Formula  Symmetry  System  Functional  Remark  Result
4H-CSi  -  substitutional calcium impurity at the carbon site (Ca_C), 4H, C(h) site, q = +2, Ca off-center, no phonon–carrier scattering, orientational average  r2SCAN + T-matrix and Boltzmann transport  this method missed its lab check on dopants that give free carriers; the defect's scattering is probably a little low; may not be converged in the phonon mesh; rough, as its electronic state depends on the k-points  lattice thermal conductivity (LTC) with 1 × 10^17 defects/cm^3 at room temperature 425 W/m-K; kL (300 K, defect conc. 1e18 cm⁻³) 398 W/m-K; lattice heat conductivity for 1 × 10¹⁹ defects per cubic centimeter at room temperature 296 W/m-K; κL at room temperature with 1 × 10²⁰ defects/cm³ 144 W/m-K
rhombohedral zinc indium gallium oxide (ZnInGaO4)  R3m, rhombohedral  O vacancy, ordered model, O site with 1 Zn and 3 In nearest neighbors, neutral defect density 1e20 cm⁻³  r2SCAN + T-matrix and Boltzmann transport  this method missed its lab check; the real, disordered material conducts heat much less well; a lower structure may have been missed; this charge state may not be the stable one  lattice thermal conductivity along the c axis at room temperature 12.7 W/m-K